Computed values

When the PdTiSi2(0 1 0) surface (P21/m, monoclinic) (7.0 Å thick film) is calculated with PW91 (remark: doubtful: it includes the strain energy of another functional's geometry), the surface energy is 1.37 J/m2.

We ran MACE-MPA-0 (machine-learned potential) on the Ni3Fe2(10-11) surface (R-3m, rhombohedral) (6.4 Å thick film) and found that its surface energy is 2.41 J/m2.

When the ordered In0.2Ga0.8As(1 0 0) surface (I-4, tetragonal) (9.1 Å thick film) is calculated with r2SCAN (remark: doubtful: it includes the strain energy of another functional's geometry), the surface energy is 1.06 J/m2.

When the 4H-copper(10-10) surface (4.5 Å thick film) is calculated with rSCAN (remark: doubtful: it includes the strain energy of another functional's geometry), the surface energy is 1.57 J/m2. Experimentally, Cu (Fm-3m) has a mean surface energy of 1.72 J/m² (polycrystal).

We ran PBE on the ordered LiCl0.75Br0.25(11-20) surface (R-3m, rhombohedral) (9.3 Å thick film) and found that its surface energy is 0.28 J/m2.

When the (001) surface of Fe4Ni (I4/mmm) (14.2 Å film) is calculated with EAM (force field), the surface energy is 1.73 J/m2.

We ran RPBE on the (110) surface of AlN (F-43m) (9.3 Å film) (remark: doubtful: it includes the strain energy of another functional's geometry) and found that its surface energy is 2.33 J/m2.

When the (110) surface of Ti2HfCN2 (I4/mmm) (8.8 Å film) is calculated with PBEsol, the surface energy is 1.41 J/m2.